OH-terminated m-HfO2(001) (7.6 bridging OH nm⁻²), Hf atom (in C11H24HfN3; bonded to 3 N and 5 C, and to O of the surface) of reacted HfCp(NMe2)3 (turned into C11H24HfN3 (with H from the slab, on Hf and O)), coverage 0.95 per nm²
functional: PBEsol ΔSCF on r2SCAN+rVV10 geometries
remark: not checked against measurements; other products may be lower; less sure for a transition metal in a compound
core-level Hf 4f7/2 binding-energy shift (relative to Hf bonded to 3 N and 5 C in gaseous HfCp(NMe2)3): 1.25 eV

ZnEt2 adsorbed on bare IrO2(110), coverage 0.83 per nm², reacted: split into ZnC2H5 (on Ir and O) and C2H5 (on Ir), 1 Zn-C bond opened
functional: vdW-DF2
remark: the same calculation in r2SCAN+rVV10 missed its lab check; the thin slab distorts; other products may be lower
reactive adsorption energy from the gas (negative if exothermic): -3.14 eV

amorphous SiO2 with a surface OH density of 4.1 nm⁻², reaction O-H* + O-Y(OH)2* → (O)2Y(OH)* + H2O (condensation; following O-H* + YCp3 → O-Y(C5H5)2* + CpH and then O-Y(C5H5)2* + H2O → O-Y(C5H5)(OH)* + CpH and then O-Y(C5H5)(OH)* + H2O → O-Y(OH)2* + CpH; the grafted Y is bonded to two O and one OH of the surface), 1.45 nm² cell
functional: r2SCAN+rVV10
remark: a surface group had already gained or lost an atom, unlike in the equation; one patch of a glass that a learned potential made; the starting fragment isn't quite the equation's
highest occupied level of the slab (before the step, relative to vacuum): -7.12 eV
lowest unoccupied level of the slab (before the step, relative to vacuum): -1.94 eV
change in the cell's outward dipole (at the transition state, from the surface before the step): 0.63 e Å

Zn- and Mo-codoped o-ZrO2 (Pca2₁), Zn at 3.12% and Mo at 3.12% of the cation sublattice, stress-free, one quasi-random Zr30ZnMoO64 cell, uniform polarization reversal with the polar and spacer layers swapping roles
functional: r2SCAN+rVV10
remark: not checked against measurements
energy of the reversed state relative to the start, with the dopants left in place: -1.3 meV per formula unit
spontaneous polarization (half the charge switched along c): 52.2 μC/cm²

diamond cubic elemental silicon, defect pair of lithium at an interstitial site and gold on a lattice site, net spin 3 μB at charge +1 and 2 μB at charge 0
functional: DD-r2SCAN
remark: the spin is unsure; from an extrapolated curve; such barriers missed their lab check, and real ones can be far lower
classical capture barrier from the configuration-coordinate curves (electron capture at charge +1): 1.64 eV

wurtzite aluminium nitride, defect pair of hydrogen at an interstitial site and gallium incorporated on the aluminum sublattice, charge 0, spin 1/2, about Cs symmetry, nucleus: Al with 4 N at 1.90 to 1.92 Å and 1 H at 1.97 Å, 1.97 Å from the atom with the most spin, mean of 2 alike
functional: r2SCAN on HSE06 geometries
remark: this charge is never the stable one
quadrupole coupling eQVzz/h of ²⁷Al: 2.15 MHz
net spin on the atom (in its Voronoi cell): 0.003 electrons

In-Ga-Zn oxide (amorphous, 3:2:1 metal atomic ratio), Ga atom (neighbours O at 1.84, 1.87, 1.87 and 1.92 Å; nearest metal In at 3.17 Å; 2.46 Å from the defect) at interstitial H (charge +1; as a hydroxyl; nearest metals Zn at 2.4 Å, Ga at 2.5 Å, Zn at 2.5 Å, In at 2.9 Å and In at 3.1 Å)
functional: r2SCAN meta-GGA
remark: not checked against measurements; a learned potential made the glass; without the cell's charged background, about 0.2 eV higher per unit of positive charge; with the core hole its sign may differ
initial-state Ga 1s binding-energy shift (relative to its element's mean in the defect-free film): 0.13 eV
initial-state Ga 1s binding-energy shift (relative to the same atom without the defect): 0.67 eV

O vacancy near the interface between amorphous HfO2 and monolayer WSe2, HfO2 on top, 4.6 Å into the amorphous HfO2 from interface 1, at a site bonded to 4 Hf
functional: r2SCAN+rVV10
remark: one site in one model; a lower structure may be missing; the same calculation in HSE06 missed its lab check
effective correlation energy U (charge +1): -0.35 eV

β-Si3N4(0001) with 6.0 NH2 and 6.0 NH per nm², etch step (*N)2TiF2 + HCl(g) → (*N)TiClF2 + *NH (HCl breaking the Ti-N back bond; once the site has reacted with 1 HF; Ti in place of the reacting Si atom; the site also has a dative bond to *NH2), 1.50 nm² cell
functional: HSE06-D3(BJ)//r2SCAN+rVV10
remark: not checked against measurements
reaction energy (from the separated reactants to the product): -1.28 eV

Cl migration in bulk fcc Ag
functional: RPBE
remark: the same calculation in r2SCAN missed its lab check
energy of the substitutional Cl above the most stable state of Cl there: 0.00 eV
energy of the pair of substitutional Cl and a vacancy on Ag sites above the most stable state of Cl there: 0.26 eV
energy of the Cl interstitial or interstitialcy above the most stable state of Cl there: 1.73 eV

freestanding (011)-oriented Hf0.5Zr0.5O2 thin film 8 cation layers thick, cut from the ferroelectric orthorhombic Pca2_1 phase, polar axis c, Hf and Zr in alternate planes, at +1.5% biaxial strain, bare
functional: r2SCAN+rVV10
remark: not checked against measurements; it may have no barrier to the lower form; only metastable
mean bond length in cation layer 1 (counted from the polarization's positive face): 2.038 Å
mean bond length in cation layer 2 (counted from the polarization's positive face): 2.131 Å
mean bond length in cation layer 3 (counted from the polarization's positive face): 2.137 Å
mean bond length in cation layer 4 (counted from the polarization's positive face): 2.138 Å
mean bond length in cation layer 5 (counted from the polarization's positive face): 2.129 Å
mean bond length in cation layer 6 (counted from the polarization's positive face): 2.128 Å

gas-phase reaction between SiBr4 and SiHCl yielding the insertion product SiHBrClSiBr3
functional: PBE0-D3(BJ)//ωB97X-D3(BJ)
remark: the same calculation in ωB97M-V missed its lab check on activation energies
activation enthalpy at 298 K (from separated reactants, singlet path): -16.2 kJ/mol

amorphous InZnO_x (In/Zn = 1/3), Zn atom (bonded to 4 O; 3.16 Å from the defect) at an O vacancy with one H 3.0 Å away (charge -1; as H on metal; the missing O was bonded to 1 In and 3 Zn; the metals nearest to the vacant site are Zn at 1.4 Å, Zn at 1.5 Å, In at 2.1 Å, Zn at 2.5 Å and Zn at 3.2 Å)
functional: r2SCAN meta-GGA
remark: such values missed their lab check; a learned potential made the glass; it may ionize in a larger cell; metals trap two of the electrons, and in HSE06 such forms are almost never as stable as charge +1
quadrupole coupling C_Q of ⁶⁷Zn: 23.6 MHz
field-gradient asymmetry η: 0.68

fourth transition state (TS4) of HF2⁻ attack on the Si-O bond of the SiO2 model cluster SiF3-OSi(OH)3 in water, 2 further explicit waters, etchant at 1 mol/L, associative path; at this point: Si-O breaks
functional: B3LYP-D4/C-PCM
Si-O distance (bond to the leaving group): 3.069 Å
magnitude of the imaginary frequency: 55 cm-1

wurtzite GaN (P63mc), Mn on Ga's site next to Si on Ga's site, charge 0, spin 5/2, about Cs symmetry, nucleus: Mn with 4 N at 2.07 to 2.13 Å, part of the defect and with the most spin
functional: PBEsol on HSE06 geometries
remark: transition-metal guests' couplings missed their lab check; the orbital term is left out, and may be large
isotropic ⁵⁵Mn hyperfine coupling a: -85.1 MHz
axial ⁵⁵Mn hyperfine coupling b (A∥ = a + 2b): -0.84 MHz

a single Cl adatom on Al(110)
functional: transition-state theory on PBEsol with r2SCAN+rVV10's prefactor
remark: the same calculation in r2SCAN+rVV10 missed its lab check on barriers
rate per path of hopping in the easiest direction (25 °C): 6e+10 s⁻¹

SiFI2/Mo5Si3(110) (Si-terminated)
functional: optB88-vdW//rev-vdW-DF2
remark: the same calculation in rev-vdW-DF2 missed its lab check
formation energy (against HF(g), SiH4(g), HI(g) and H2(g)): -4.12 eV

gas-phase abstraction Sc(Me-amd)Cp2 + CH3 → Sc(CH3NC(CH3)NCH2)Cp2 + CH4, Me-amd: N,N'-dimethylacetamidinate
functional: ωB97X-D3(BJ)
Hirshfeld charge on the Sc in the first product: 0.42 e
C-H distance (new bond in the second product): 1.10 Å
C-H Mayer bond order (new bond in the second product): 1.00
Hirshfeld charge on the C in the second product: -0.17 e

H-decorated P_Si near the interface of a HfO2/SiO2 stack on Si0.75Ge0.25(001) strained to the Si lattice, 7.3 Å into the Si0.75Ge0.25 from interface 1, the upper (001) face of Si0.75Ge0.25 against SiO2
functional: HSE06 hybrid DFT
remark: one site in one model; this method missed its lab check
isotropic P-31 hyperfine coupling of the atom with the most spin (charge state +1): 355.5 MHz

rupture by HF in an aqueous medium of the silicon-silicon bond in the Si(OH)3-Si(SiH3)2GeH3 cluster used to model SiGe, 3 further explicit waters, etchant at 1 mol/L, associative path
functional: LC-ωPBE-D3(BJ)/SMD//B3LYP-D4
remark: this method missed its lab check; in ωB97M-V/SMD it lies below a neighboring minimum, so is no barrier from that side
Gibbs energy of the third transition state relative to the separated reactants (H transfer, 25 °C): 41.8 kJ/mol

amorphous GaZnO_x (Ga/Zn = 2/1), O atom (neighbours Ga at 1.87 Å (which has 4 O), Ga at 1.89 Å (4 O), Ga at 2.15 Å (5 O)), defect-free, quenched sample 5
functional: LAK ΔSCF on r2SCAN geometries
remark: not checked against measurements; a learned potential made the glass
core-level O 1s binding-energy shift (relative to its element's mean in the defect-free film): -0.11 eV

pristine cobalt (0001) substrate, Cl atom (bonded to 3 Co of the surface) of the adsorbed product of the step TiCl4 → TiCl3* + Cl*, coverage 1.19 per nm²
functional: r2SCAN ΔSCF on r2SCAN+rVV10 geometries
remark: not checked against measurements; the product may have lower forms
core-level Cl 2p3/2 binding-energy shift (relative to Cl bonded to Ti in gaseous TiCl4, after adding the adsorbate-free surface's work function): -2.38 eV
initial-state part of the Cl 2p3/2 shift (relative to Cl bonded to Ti in gaseous TiCl4, after adding the adsorbate-free surface's work function): 0.28 eV
final-state (screening) part of the Cl 2p3/2 shift (relative to Cl bonded to Ti in gaseous TiCl4, after adding the adsorbate-free surface's work function): -2.66 eV

pristine Ru(0001) slab, band of the antisymmetric deformation of CH3 bonded to three Ru (2 modes per cell) at the reacting site before the step Me* → CH2* + H* (earlier: Me is adsorbed alone), 1.0 nm² cell
functional: rev-vdW-DF2
remark: such values missed their lab check in r2SCAN+rVV10
harmonic wavenumber (intensity-weighted mean): 1276 cm-1

cadmium-doped wurtzite ZnS (4.17% of cation sites), stress-free, one quasi-random Zn46Cd2S48 cell
functional: r2SCAN+rVV10
volume per cation site: 39.16 Å³
c/a ratio: 1.642
mean internal parameter u: 0.3740